BeTe (space group F-43m), Be migration by the interstitial mechanism, charge: 2, path: the easiest | HSE06 on a learned potential's paths | activation energy for migration: 0.22 eV
polar orthorhombic HfO$_2$, diffusion of hafnium-site titanium via hafnium vacancies, charge state -4 | RPA+ on r2SCAN's orbitals (remark: this method missed its lab check) | migration energy E$_m$ parallel to [0 0 1]: 2.50 eV
anatase TiO$_2$, $\mathrm{C_{i}}$ migration, charge state +4 | r²SCAN (remark: this method missed its lab check) | energy barrier for migration in three dimensions: 1.41 eV
zinc-blende BN, $\mathrm{S_{i}}$ migration, charge state +2, unpaired electrons: 2 | RPA+ on HSE06's orbitals (remark: If the spin changes on the way, to 0 unpaired electrons, the barrier in r2SCAN could be as low as 4.10 eV; If the spin changes on the way, to 0 unpaired electrons, the barrier in HSE06 could be as low as 4.08 eV; The program warned of lost_moment; this method missed its lab check) | energy barrier for migration in three dimensions: 4.85 eV
CdTe (space group F-43m), Sb migration by the interstitial mechanism, zinc-blende, charge +1 | HSE06 (remark: The search reached its limit of time before it had tried every likely hop, so a lower path is likelier than usual) | 3D migration energy barrier E$_m$: 0.55 eV
orthorhombic Sr$_2$Cu$_3$O$_5$ (space group Cmmm, orthorhombic), $\mathrm{Sr_{i}}$ migration, ion charge: 2, path: the easiest | HSE06 on a learned potential's paths | activation energy for migration: 1.61 eV
Y3Al5O12 (space group Ia-3d), Na migration by the interstitial mechanism, garnet, charge +1 | HSE06 | E$_{mig}$ along [1 $\bar{1}$ 1]: 0.45 eV
wurtzite GaN, diffusion of gallium-site titanium via gallium vacancies, charge state -2 | HSE06 (remark: this method missed its lab check) | E$_m$ in the (0 0 1) plane: 2.36 eV
tetragonal SrTiO$_3$, $\mathrm{Be_{i}}$ migration, charge state +2 | CCSD(T) embedded in RPA+ (remark: this method missed its lab check) | energy barrier for migration in three dimensions: 1.27 eV
ordered zinc-blende In$_{0.5}$Ga$_{0.5}$As, $\mathrm{Mo_{i}}$ migration, charge state +2, unpaired electrons: 2 | RPA+ on HSE06's orbitals (remark: The search reached its limit of time before it had tried every likely hop, so a lower path is likelier than usual; If the spin changes on the way, to 4 unpaired electrons, the barrier in r2SCAN could be as low as 0.62 eV; If the spin changes on the way, to 4 unpaired electrons, the barrier in HSE06 could be as low as 0.62 eV; The program warned of gap_may_close) | E$_m$ in the (0 0 1) plane: 1.05 eV
3C-SiC (space group F$\bar{4}$3m, cubic), diffusion of silicon-site phosphorus via silicon vacancies, charge state 0, unpaired electrons: 1 | HSE06 | 3D migration energy barrier E$_m$: 5.06 eV | energy of the highest saddle point for an impurity jump: 5.06 eV
Al2O3, Hf migration by the vacancy mechanism, corundum, on Al's site, paired with a vacancy of Al, charge -2 | r²SCAN (remark: this method missed its lab check) | E$_m$ in the (0 0 1) plane: 2.53 eV
wurtzite ZnO, $\mathrm{B_{i}}$ migration, charge state +3 | r²SCAN (remark: this method missed its lab check) | E$_m$ in the (0 0 1) plane: 1.18 eV
Ta (space group Im-3m), Mg migration by the vacancy mechanism, bcc, on Ta's site, paired with a vacancy of Ta | r²SCAN | 3D migration energy barrier E$_m$: 0.83 eV | energy of the highest saddle point for an impurity jump: 0.56 eV | diffusivity activation energy E$_A$: 3.66 eV | formation energy of a vacancy: 3.05 eV | vacancy–solute binding energy (positive values indicate attraction): 0.22 eV
hexagonal La$_2$O$_3$ (space group P$\bar{3}$m1, trigonal), $\mathrm{Mg_{i}}$ migration, charge state +2 | r²SCAN (remark: The lowest form's or the saddle's largest moves, in the smaller cell and then in HSE06, add up to over 0.8 Å, so HSE06's value is less sure; At the saddle that sets its barrier, HSE06 distorts the whole of the smaller supercell about twice as far as r2SCAN does) | E$_m$ in the (0 0 1) plane: 0.71 eV | upper-bound estimate of the three-dimensional migration energy barrier: 2.11 eV
zinc-blende GaP (space group F$\bar{4}$3m, cubic), diffusion of gallium-site hafnium via gallium vacancies, charge state -2 | r²SCAN | 3D migration energy barrier E$_m$: 2.12 eV | energy of the highest saddle point for an impurity jump: 0.43 eV
tetragonal ZrO$_2$, diffusion of oxygen-site fluorine via oxygen vacancies, charge state +3 | r²SCAN (remark: The guest and the vacancy have formal charges of one sign, so they may repel, and be kept together only by the definition; this method missed its lab check) | E$_m$ in the (0 0 1) plane: 0.60 eV
zinc-blende ZnS, $\mathrm{Sn_{i}}$ migration, charge state +2 | CCSD(T) embedded in RPA+ (remark: In r2SCAN a form with the displaced host atom further from the guest, or the host further rearranged, lies up to 0.2 eV below the lowest compact form; this method missed its lab check) | energy barrier for migration in three dimensions: 0.43 eV
diamond-cubic C, $\mathrm{Mo_{i}}$ migration, charge state 0 | RPA+ on HSE06's orbitals (remark: At the highest saddle the closed shell isn't the lowest electronic state; The program warned of excitonic_instability) | energy barrier for migration in three dimensions: 4.33 eV
rutile GeO$_2$ (space group P4$_2$/mnm, tetragonal), diffusion of germanium-site indium via germanium vacancies, charge state -5 | r²SCAN (remark: The guest and the vacancy have formal charges of one sign, so they may repel, and be kept together only by the definition) | E$_{mig}$ along [1 $\bar{1}$ 0]: 2.78 eV | energy of the highest saddle point for an impurity jump: 2.06 eV | upper bound on the migration barrier in the (1 1 0) plane: 2.98 eV | upper-bound estimate of the three-dimensional migration energy barrier: 3.28 eV
bixbyite Y$_2$O$_3$, $\mathrm{C_{i}}$ migration, charge state +4 | CCSD(T) embedded in RPA+ (remark: this method missed its lab check) | energy barrier for migration in three dimensions: 2.11 eV
wurtzite BeO, $\mathrm{V_{O}}$ migration, charge state +2 | RPA+ on r2SCAN's orbitals (remark: not checked against measurements) | hopping barrier ΔE$_m$ for the shortest site-to-site jump (2.68 Å): 2.29 eV
bixbyite In$_2$O$_3$, $\mathrm{Sb_{i}}$ migration, charge state +3 | r²SCAN (remark: In r2SCAN a form with the displaced host atom further from the guest, or the host further rearranged, lies up to 0.4 eV below the lowest compact form; this method missed its lab check) | energy barrier for migration in three dimensions: 1.33 eV
rhombohedral MgHfO$_3$ (space group R3c, rhombohedral), $\mathrm{V_{O}}$ migration, ion charge: -2, path: the easiest | r2SCAN on a learned potential's paths | activation energy for migration: 0.88 eV
rutile SnO$_2$ (space group P4$_2$/mnm, tetragonal), $\mathrm{Cu_{i}}$ migration, charge state +2, unpaired electrons: 1 | r²SCAN | E$_{mig}$ along [0 0 1]: 0.32 eV | upper-bound estimate of the three-dimensional migration energy barrier: 1.95 eV
bcc W (space group Im$\bar{3}$m, cubic), diffusion of tungsten-site niobium via tungsten vacancies | r²SCAN | 3D migration energy barrier E$_m$: 1.87 eV | energy of the highest saddle point for an impurity jump: 1.40 eV | diffusivity activation energy E$_A$: 5.53 eV | formation energy of a vacancy: 3.67 eV | vacancy–solute binding energy (positive values indicate attraction): 0.01 eV [experimental value: W (phase not stated): activation energy of diffusion = 577 kJ/mol (for Nb, 1578 to 2640 K)]
diamond-cubic Si, $\mathrm{As_{i}}$ migration, charge state +1 | RPA+ on r2SCAN's orbitals (remark: In r2SCAN a form with the displaced host atom further from the guest, or the host further rearranged, lies up to 0.1 eV below the lowest compact form; In this method r2SCAN's two structures are level within 0.03 eV, so they probably aren't its own minimum and saddle, and its own barrier may be higher) | energy barrier for migration in three dimensions: 0.00 eV
GaAs, Al migration by the interstitial mechanism, zinc-blende, charge +3 | RPA+ on r2SCAN's orbitals | energy barrier for migration in three dimensions: 0.94 eV
bulk 2H-WSe$_2$, $\mathrm{Na_{i}}$ migration, charge state +1 | RPA+ on HSE06's orbitals (remark: r2SCAN's barrier changed by -0.11 eV from the smaller supercell to the larger, so it may not be converged in the cell's size; this method missed its lab check) | E$_m$ in the (0 0 1) plane: 1.18 eV
Cu (space group Fm-3m), He migration by the interstitial mechanism, fcc | r²SCAN | 3D migration energy barrier E$_m$: 0.09 eV
β-Li3TaO4 (space group C2/c), Li migration by the vacancy mechanism, charge: 1, path: the easiest | r2SCAN on a learned potential's paths | activation energy for migration: 0.48 eV
WS2 (space group P63/mmc), C migration by the interstitial mechanism, bulk 2H, charge 0 | HSE06 | E$_m$ in the (0 0 1) plane: 2.65 eV